First-principles data

r²SCAN molecular dynamics predicts that one impact of a neutral 48 eV Ar atom on (0001) plane of graphite (normally incident, aimed 0.70 Å from one top-layer C atom and 0.72 Å from another, substrate temperature 0 K, depths relative to the highest substrate atom, negative above it) (remark: one trajectory, not a mean) has a slab kinetic energy at 0.9 fs of 0.00 eV, a slab kinetic energy at 5.1 fs of 0.00 eV, a slab kinetic energy at 9.4 fs of 0.06 eV, a slab kinetic energy at 14.1 fs of 1.38 eV, a slab kinetic energy at 17.3 fs of 5.64 eV and a slab kinetic energy at 21.5 fs of 14.76 eV.

r²SCAN molecular dynamics gives one impact of a neutral 8 eV He atom on adsorbate-free W(100) (incident at 90° to the surface plane, undeflected path 0.93 and 1.44 Å from W atoms at the top and 1.5 Å below it, respectively, target temperature 0 K, depth increasing inward from the highest host atom) (remark: one trajectory, not a mean) a slab kinetic energy at 0.7 fs of 0.00 eV, a slab kinetic energy at 4 fs of 0.00 eV, a slab kinetic energy at 7.3 fs of 0.00 eV, a slab kinetic energy at 10.7 fs of 0.00 eV, a slab kinetic energy at 14.7 fs of 0.07 eV and a slab kinetic energy at 15.4 fs of 0.11 eV.

r²SCAN molecular dynamics gives one impact of a neutral 75 eV Ar atom on 1L-MoS2 (normal impact on a slab at 0 K, aimed 0.1 Å off center in the widest gap between top atoms, with top S atoms 1.73 and 1.87 Å off the incident axis, signed depth from the topmost host atom, negative outward) (remark: one trajectory, not a mean) a slab kinetic energy at 22.6 fs of 5.15 eV, a slab kinetic energy at 31.3 fs of 6.92 eV, a slab kinetic energy at 40.5 fs of 11.58 eV, a slab kinetic energy at 53.7 fs of 10.83 eV, a slab kinetic energy at 62.1 fs of 7.07 eV and a slab kinetic energy at 102.3 fs of 10.79 eV.

r²SCAN molecular dynamics predicts that one impact of a neutral 5 eV H atom on rearranged form of amorphous SiO2 with F (incident along the normal, on a line that passes 0.56 Å from F 1.4 Å below the top and 0.92 Å from Si 2.3 Å below the top, slab at 0 K, depths below the host's highest atom, negative above it) (remark: one trajectory, not a mean; a learned potential made the glass) has a slab kinetic energy at 86.6 fs of 0.55 eV.